First-principles data

Task: estimate the HSE result for the (100) face of ZrTaCoSi2 [No. 119] (film thickness 5.7 Å) (remark: doubtful: it includes the strain energy of another functional's geometry).
Answer: surface energy 2.15 J/m^2

Task: estimate the r²SCAN result for the (010) face of Ti2Mo3Si3 [No. 72] (film thickness 9.7 Å).
Answer: workfunction 4.58 eV

Q: What does MS0 give for substitutional Zr on the Sc site in ScTiMn4 [No. 216] (1 in every 4 substituted) (remark: doubtful)?
A: The D(E) averaged from about 0.4 eV below to about 0.4 eV above EF is 0.538 states/eV per atom, the spin polarization near the Fermi level is -6.28 %, the total spin moment per cell is 14.11 Bohr magnetons and the maximum local spin moment is 1.325 Bohr magnetons.

Task: estimate the HSE result for substitutional Li on the Ag site in Ca3Ag2Zn [No. 12] (1 in every 8 substituted).
Answer: energy of substitution 0.47 eV

Task: estimate the GGA-PBEsol result for the (11-20) surface of Li3YAs2 [P-3m1] (12.6 Å film).
Answer: CBM depth below vacuum 3.24 eV

Task: estimate the OFR2 result for the (101) face of RuNi4Al5 [No. 123] (film thickness 11.4 Å).
Answer: D(E) averaged from about 0.2 eV below to about 0.2 eV above EF 0.568 states/eV per atom

Task: estimate the r²SCAN result for Au8In [No. 12].
Answer: D(E) averaged from about 0.4 eV below to about 0.4 eV above EF 0.292 states/eV per atom

Q: What does LDA give for CaIn2As2O7 [No. 155]?
A: The computed max. energy gap near EF is 2.713 eV and the computed HOMO-LUMO gap is 2.713 eV.

Task: estimate the GGA-PBEsol result for Ag2Cu2O3 [C222].
Answer: total spin moment per cell 2.111 Bohr magnetons and maximum local spin moment 0.171 Bohr magnetons

Q: What does r²SCAN give for substitutional Ga on the Au site in Mg2Pd9Au [No. 123] (1 in every 4 substituted)?
A: The lattice parameter a is 3.923 Å, the lattice constant c is 11.87 Å, the average distance from the dopant site to its 12 nearest neighbors is 2.756 Å and the relative change in volume per atom is -0.401 %.

Task: estimate the r²SCAN result for substitutional Pb on the Ti site (site 2 of 3) in HfTi3C3N [No. 160] (16.7% Pb substitution).
Answer: D(E) averaged from about 0.4 eV below to about 0.4 eV above EF 0.223 states/eV per atom

Q: What does r²SCAN+SOC give for ScIrRh6 [No. 225]?
A: The D(E) averaged from about 0.4 eV below to about 0.4 eV above EF is 0.872 states/eV per atom.

Q: What does GGA-PBEsol give for Co2Ag2Cu [No. 160]?
A: The D(E) averaged from about 0.4 eV below to about 0.4 eV above EF is 0.957 states/eV per atom, the spin polarization near the Fermi level is -69.05 % and the maximum local spin moment is 1.748 Bohr magnetons.

Task: estimate the HISS result for the (110) face of La2AsSe [No. 123] (film thickness 6.1 Å).
Answer: computed band gap 0.00 eV

Task: estimate the GGA-PBEsol result for the (010) surface of PtSbSe [Pmn21] (20.7 Å film).
Answer: D(E) averaged from about 0.2 eV below to about 0.2 eV above EF 0.469 states/eV per atom

Task: estimate the HSE result for substitutional Zn on the Hg site (site 1 of 2) in MgCd2Hg2Te5 [No. 8] (1 in every 6 substituted).
Answer: energy of substitution -0.64 eV

Q: What does SevenNet-l3i5 (machine-learned potential) give for Sc8AlIn3Se4 [No. 166]?
A: The VRH shear modulus G is 30.24 GPa, the Hill Young's modulus EH is 80.56 GPa, the elastic stiffness constant C11 is 114.8 GPa, the elastic stiffness constant C12 is 45.71 GPa, the elastic stiffness constant C13 is 72.61 GPa and the elastic stiffness constant C33 is 114.4 GPa.

Q: What does vdW-DF2 give for a 2D sheet of manganese disulfide [No. 166] (thickness 1 layer)?
A: The workfunction is 6.16 eV.

Task: estimate the GGA-PBEsol result for Pt2Au4GaSn5 [No. 1] (small pair separation).
Answer: D(E) averaged from about 0.4 eV below to about 0.4 eV above EF 0.386 states/eV per atom and E_int of the pair (< 0 for attraction) -0.086 eV

Q: What does HSE give for substitutional Si on the P site in a sheet of RhPCl2 (1 in every 9 substituted) (remark: doubtful: the cell's symmetry or starting geometry may have kept it from a lower structure)?
A: The energy of substitution is 1.24 eV.

Task: estimate the HSE result for substitutional Sb on the Si site in a sheet of silicon ditelluride (1 in every 8 substituted) (remark: doubtful: it includes the strain energy of another functional's geometry).
Answer: energy of substitution 1.16 eV

Task: estimate the N12-SX result for the (101) face of FrCdP [No. 129] (film thickness 8.0 Å) (remark: doubtful: it includes the strain energy of another functional's geometry).
Answer: surface energy 0.37 J/m^2

Q: What does r²SCAN give for substitutional Ge on the Ta site in hexagonal ditantalum nitride [No. 162] (16.7% Ge substitution)?
A: The lattice parameter a is 5.376 Å, the lattice constant c is 4.867 Å, the average distance from the dopant site to its 3 nearest neighbors is 2.485 Å and the relative change in volume per atom is 1.992 %.

Task: estimate the HSE result for a neutral Ge vacancy (5-fold site) in Sr2Mg4SnGe3 [No. 115] (30-site supercell, all Δμ = 0 relative to the elemental phases) (remark: doubtful: it includes the strain energy of another functional's geometry).
Answer: ΔEf 2.06 eV